MN15-L gives wolframite-type InNbO4 (+1.5% uniaxial strain along [010]) a median of the energy distribution of optical transitions of 7.854 eV.